Simulation summary

PbV(OH)2F3 in #2; r²SCAN+U+rVV10; net magnetization: 0.00 μB per atom
Na3Rh2USe6 in #12; r2SCAN; net magnetization: 0.00 μB per atom
TlHg2PdF8 in #2; r2SCAN; net magnetization: 0.00 μB per atom
AuHfF6 in #139; r2SCAN; net magnetization: 0.12 μB per atom
Fe2Co13 in P-1; r2SCAN; net magnetization: 1.95 μB per atom
Zr2VAl3 in #166; r2SCAN; net magnetization: 0.00 μB per atom
YbP5O14 in #15; r2SCAN; net magnetization: 0.05 μB per atom
Fe2Co4GaSi in #166; r2SCAN; net magnetization: 1.38 μB per atom